Computed values

Ge3≡Ge• dangling bond near the GeO2/Ge(001) interface, 0.9 Å into the Ge from interface 1, total charge 0, reaction: among the atoms of Ge• + NH3, a step that breaks Ge-Ge and N-H and forms Ge-H and Ge-N by HSE06 hybrid DFT (remark: one path at one site in one model; a more direct path may be much lower; an end point may not be fully relaxed; may include a change elsewhere in the stack; more than one step, with one saddle converged; not checked against measurements) → energy of the transition state relative to the neutral dangling bond alone and NH3 in the gas 2.16 eV
SiO2 layer on Si(110), Si dangling bond (backed by three Si, a centre of the Pb family) near the interface, 0.9 Å into the Si from interface 1, total charge 0, reaction: Si• + NH3 → Si-NH2 + H by HISS (remark: one path at one site in one model; the bonds that change differ from those named; the released atom ends up bonded, not free; not checked against measurements) → energy of the transition state relative to the neutral dangling bond alone and NH3 in the gas 1.07 eV